Computed values

Task: estimate the r2SCAN+rVV10 result for the (331) surface of ammonium hexachloroplatinate(IV) ((NH4)2PtCl6) [Fm-3m, No. 225] (remark: perhaps lowered by a distortion).
Answer: specific surface energy 0.22 J m-2

Task: estimate the r2SCAN+rVV10 result for LiZr2Te4 (001) [P2/m, No. 10].
Answer: specific surface energy 0.33 J m-2

Q: What does r2SCAN give for CaNi5 (30-31) [P6/mmm, No. 191] (without spin polarization)?
A: The specific surface energy is 1.92 J m-2.

Task: estimate the r2SCAN+rVV10 result for Ag8In7NbTe8Se8 (010) [C2, No. 5].
Answer: specific surface energy 0.44 J m-2

Q: What does r2SCAN+rVV10 give for Ga3SiCN3 (010) [Pmn21, No. 31]?
A: The specific surface energy is 2.31 J m-2.

Q: What does r2SCAN+rVV10 give for the (221) surface of La2SnSe5 [Pbam]?
A: The specific surface energy is 0.65 J m-2.

Task: estimate the PBEsol result for ordered Hf0.5Ti1.5N (013) [Amm2, No. 38].
Answer: specific surface energy 2.50 J m-2

Q: What does r2SCAN give for BaAg2GeTe4 (301) [I-42m, No. 121] (remark: perhaps lowered by a distortion)?
A: The specific surface energy is 0.32 J m-2.

Task: estimate the r2SCAN result for Nb5V2 (105) [I4/mmm, No. 139].
Answer: specific surface energy 2.25 J m-2

Task: estimate the r2SCAN result for the (201) surface of magnesium selenite (MgSeO3) [C2/c, No. 15] (remark: perhaps lowered by a distortion).
Answer: specific surface energy 0.52 J m-2

Task: estimate the r2SCAN result for Sc2AlSi (111) [Amm2, No. 38].
Answer: specific surface energy 1.32 J m-2

Task: estimate the r2SCAN result for Ra2AuScO4 (001) [P4/mmm, No. 123] (remark: may be polar).
Answer: specific surface energy 1.34 J m-2

Task: estimate the r2SCAN+rVV10 result for YScAl (061) [Cmcm, No. 63].
Answer: specific surface energy 1.50 J m-2

Q: What does r2SCAN+rVV10 give for KAu2Bi4 (211) [P42/mnm, No. 136] (remark: perhaps lowered by a distortion)?
A: The specific surface energy is 0.49 J m-2.

Q: What does r2SCAN+rVV10 give for Ni7PtSi8 (-111) [P-1, No. 2] (without spin polarization)?
A: The specific surface energy is 1.95 J m-2.

Task: estimate the r2SCAN result for La3ScO6 (21-31) [R-3, No. 148].
Answer: specific surface energy 0.99 J m-2